Computed values

formula  symmetry  system  theory  result
In3AlN4  Pc  -  r²SCAN  a 5.549 angstrom; unit-cell parameter b 6.885 angstrom; lattice constant c 5.912 angstrom
ZnN6  C2, no. 5  Ge at the N position (Ge_N) (site 6 of 8), 1 in 48  HSE06  a 11.13 angstrom; unit-cell parameter b 5.835 angstrom; lattice constant c 7.460 angstrom; average distance from the dopant site to its nearest neighbor 1.717 angstrom; relative change in volume per atom 2.569 %
CdZn5Te6  R3, no. 146  -  r²SCAN  a 7.559 angstrom; lattice constant c 21.54 angstrom
PtSSe  Cm  -  r2SCAN+D3(BJ)  a 21.71 angstrom; unit-cell parameter b 3.637 angstrom; lattice constant c 6.300 angstrom; conventional unit-cell parameter β 106.9 deg